Computed values

| Formula | Symmetry | Theory | Result |
|---|---|---|---|
| C5H5AgO4 | C2/c | r2SCAN+rVV10 | 4d-projected electron count per Ag site in the occupied bands 9.9; mean energy of the filled silver 4d states measured from the valence band edge -2.18 eV; 1s-projected electron count per H site in the occupied bands 0.7; mean energy of the filled hydrogen 1s states measured from the valence band edge -6.25 eV; 2p-projected electron count per C site in the occupied bands 2.4; mean energy of the filled carbon 2p states measured from the valence band edge -6.28 eV |
| As4MoTi3 | P-3m1, #164 | DFT-r2SCAN | 3d-projected electron count per Ti site in the occupied bands 2.9; titanium 3d band centre (filled states only, Fermi level at zero) -2.34 eV; 4d-projected electron count per Mo site in the occupied bands 5.3; molybdenum 4d band centre (filled states only, Fermi level at zero) -2.83 eV; 4s-projected electron count per As site in the occupied bands 1.6; arsenic 4s band centre (filled states only, Fermi level at zero) -11.69 eV |
| YPd3Si2 | C2/m | DFT-r2SCAN | 4d-projected electron count per Y site in the occupied bands 2.0; yttrium 4d band centre (filled states only, Fermi level at zero) -2.70 eV; 4d-projected electron count per Pd site in the occupied bands 9.2; palladium 4d band centre (filled states only, Fermi level at zero) -3.87 eV; 3p-projected electron count per Si site in the occupied bands 2.9; silicon 3p band centre (filled states only, Fermi level at zero) -3.66 eV |
| AsCTi2 | P63/mmc, #194 | DFT-r2SCAN | 4p-projected electron count per As site in the occupied bands 3.7; arsenic 4p band centre (filled states only, Fermi level at zero) -3.45 eV |
| F3K2 | Imma, #74 | DFT-r2SCAN | 3p-projected electron count per K site in the occupied bands 6.0; mean energy of the filled potassium 3p states measured from the valence band edge -10.03 eV; 2p-projected electron count per F site in the occupied bands 5.6; mean energy of the filled fluorine 2p states measured from the valence band edge -1.55 eV |
| Ce3O7Pu | Cmcm, #63 | r2SCAN+U | 5d-projected electron count per Ce site in the occupied bands 1.2; cerium 5d band centre (filled states only, Fermi level at zero) -4.46 eV; 4f-projected electron count per Ce site in the occupied bands 1.0; cerium 4f band centre (filled states only, Fermi level at zero) -1.07 eV; 6d-projected electron count per Pu site in the occupied bands 1.4; plutonium 6d band centre (filled states only, Fermi level at zero) -4.81 eV |
| Cs3LiTh2Se6 | C2/m | r2SCAN+rVV10 | 5p-projected electron count per Cs site in the occupied bands 6.0; mean energy of the filled cesium 5p states measured from the valence band edge -7.86 eV; 6d-projected electron count per Th site in the occupied bands 2.3; 5f-projected electron count per Th site in the occupied bands 0.6; mean energy of the filled thorium 5f states measured from the valence band edge -0.54 eV; 4p-projected electron count per Se site in the occupied bands 4.8 |
| Au3LaPt2 | P6/mmm, #191 | DFT-r2SCAN | 5d-projected electron count per La site in the occupied bands 1.9; lanthanum 5d band centre (filled states only, Fermi level at zero) -3.43 eV; 4f-projected electron count per La site in the occupied bands 0.2; lanthanum 4f band centre (filled states only, Fermi level at zero) -2.37 eV; 5d-projected electron count per Pt site in the occupied bands 9.1; platinum 5d band centre (filled states only, Fermi level at zero) -2.83 eV |
| CuScZr | I4mm, #107 | DFT-r2SCAN | 3d-projected electron count per Sc site in the occupied bands 1.9; scandium 3d band centre (filled states only, Fermi level at zero) -1.28 eV; 4d-projected electron count per Zr site in the occupied bands 3.2; zirconium 4d band centre (filled states only, Fermi level at zero) -1.34 eV; 3d-projected electron count per Cu site in the occupied bands 9.7; copper 3d band centre (filled states only, Fermi level at zero) -3.26 eV |
| CaGe7N10 | Pc | DFT-r2SCAN | 4s-projected electron count per Ge site in the occupied bands 0.8; mean energy of the filled germanium 4s states measured from the valence band edge -9.93 eV; 4p-projected electron count per Ge site in the occupied bands 1.2; mean energy of the filled germanium 4p states measured from the valence band edge -4.42 eV; 2p-projected electron count per N site in the occupied bands 4.4; mean energy of the filled nitrogen 2p states measured from the valence band edge -2.97 eV |
| LuNpO3 | Pnma, #62 | r2SCAN+U | 5f-projected electron count per Np site in the occupied bands 4.2; mean energy of the filled neptunium 5f states measured from the valence band edge -0.27 eV; 2p-projected electron count per O site in the occupied bands 4.9; mean energy of the filled oxygen 2p states measured from the valence band edge -4.13 eV |
| MgMnO6Ta | P42nm, #102 | r2SCAN+U | 3d-projected electron count per Mn site in the occupied bands 4.7; manganese 3d band centre (filled states only, Fermi level at zero) -4.20 eV; 5d-projected electron count per Ta site in the occupied bands 2.3; tantalum 5d band centre (filled states only, Fermi level at zero) -3.97 eV; 2p-projected electron count per O site in the occupied bands 4.9; oxygen 2p band centre (filled states only, Fermi level at zero) -2.72 eV |
| BiO4Pd2 | P-1, #2 | DFT-r2SCAN | 2p-projected electron count per O site in the occupied bands 4.9; oxygen 2p band centre (filled states only, Fermi level at zero) -4.82 eV |
| AlPt2Si | P4mm, #99 | DFT-r2SCAN | 5d-projected electron count per Pt site in the occupied bands 9.0; platinum 5d band centre (filled states only, Fermi level at zero) -3.95 eV; 3p-projected electron count per Al site in the occupied bands 2.1; aluminum 3p band centre (filled states only, Fermi level at zero) -4.62 eV; 3p-projected electron count per Si site in the occupied bands 2.7; silicon 3p band centre (filled states only, Fermi level at zero) -4.75 eV |
| C12H14O6 | P21/c | r2SCAN+rVV10 | 2p-projected electron count per C site in the occupied bands 2.6; mean energy of the filled carbon 2p states measured from the valence band edge -5.39 eV; 1s-projected electron count per H site in the occupied bands 0.7; mean energy of the filled hydrogen 1s states measured from the valence band edge -5.76 eV; 2p-projected electron count per O site in the occupied bands 4.5; mean energy of the filled oxygen 2p states measured from the valence band edge -4.57 eV |
| Ge3LaTi | P63/mmc, #194 | DFT-r2SCAN | 5d-projected electron count per La site in the occupied bands 2.1; lanthanum 5d band centre (filled states only, Fermi level at zero) -3.30 eV; 4f-projected electron count per La site in the occupied bands 0.2; lanthanum 4f band centre (filled states only, Fermi level at zero) -1.62 eV; 3d-projected electron count per Ti site in the occupied bands 3.0; titanium 3d band centre (filled states only, Fermi level at zero) -1.82 eV |